Computed values

When Co3O4 (cubic, Fd-3m) is measured, the formation enthalpy is -892 kJ/mol.
Task: estimate the r²SCAN+rVV10 result for Co3O4 (P2/m, monoclinic).
Answer: enthalpy of formation -1.24 eV per atom